DFT results

amorphous HfO2 film on a monolayer of WS2, Hf atom (bonded to 5 O at 1.94 to 2.56 Å and 1 S at 2.93 Å; 2.0 Å from the defect's centre; 1.4 Å into the amorphous HfO2 from the interface) at an O dangling bond (backed by two Hf) (charge -1; 1.2 Å into the amorphous HfO2 from the interface) in a stack
functional: HSE06 on HSE06+D3(BJ) geometries
remark: one small model of the interface
ground-state intrinsic atomic orbital charge q_IAO of Hf: 1.44 e

orthorhombic Hf0.5Zr0.5O2(100)/amorphous SiO2 stack, Hf atom (bonded to 6 O at 1.93 to 2.52 Å; 2.4 Å from the defect's centre; 1.4 Å into the orthorhombic Hf0.5Zr0.5O2 from the interface) at an O vacancy (charge +2; 0.4 Å into the orthorhombic Hf0.5Zr0.5O2 from the interface) in a stack
functional: HSE
remark: one small model of the interface; the alloy is an ordered stand-in
ground-state intrinsic atomic orbital charge q_IAO of Hf: 1.54 e

a-HfO2-coated a-Al2O3, Hf atom (bonded to 1 H at 1.98 Å and 6 O at 2.03 to 2.30 Å; bonded to the added H; 5.7 Å into the amorphous HfO2 from the other interface) at interstitial H (charge -1; 4.2 Å into the amorphous HfO2 from the interface) in a stack
functional: HSE
remark: one small model of the interface; includes a wider rearrangement of the stack
ground-state intrinsic atomic orbital charge q_IAO of Hf: 1.42 e

film of HfO2 on nitrided-SiO2/Si(001), Hf atom (bonded to 5 O at 1.94 to 2.29 Å and 1 N at 2.19 Å; 1.7 Å into the amorphous HfO2 from the SiO2/HfO2 interface nearest the channel's upper face) in a stack
functional: HSE
remark: one small model of the interface
ground-state intrinsic atomic orbital charge q_IAO of Hf: 1.58 e

a-HfO2-coated a-In3GaZn2O8, Hf atom (bonded to 6 O at 2.00 to 2.27 Å; 3.1 Å from the defect's centre; 4.4 Å into the amorphous HfO2 from the interface) at an O vacancy (charge +2; 5.5 Å into the amorphous HfO2 from the interface) in a stack
functional: HSE
remark: one small model of the interface; includes a wider rearrangement of the stack; atoms move off their sites
ground-state intrinsic atomic orbital charge q_IAO of Hf: 1.61 e

a-HfO2-coated a-InGaZn4O7, Hf atom (bonded to 7 O at 2.00 to 2.31 Å; 2.4 Å from the defect's centre; 1.4 Å into the amorphous HfO2 from the interface) at an O vacancy with added 2 H (charge +4; 0.5 Å into the amorphous InGaZn4O7 from the interface) in a stack
functional: HSE
remark: one small model of the interface; includes a wider rearrangement of the stack; an unsure alignment; atoms move off their sites; the passivant doesn't stay bonded at the defect; the defect has rebonded away from its first site
ground-state intrinsic atomic orbital charge q_IAO of Hf: 1.57 e